DFT results

| formula | space group | case | theory | remark | vertical photoionization energy (electron release from charge -1) [eV] | vertical emission energy if radiative (hole capture at charge -1) [eV] |
|---|---|---|---|---|---|---|
| alpha-quartz SiO2 | P3221 | B on Si's site next to P on Si's site, net spin 0 μB at charge 0 and 1 μB at charge -1, in a metastable form at charge 0 | HSE06 | one charge is never the lowest (negative U); such energies were too low in their lab check | 4.01 | 3.82 |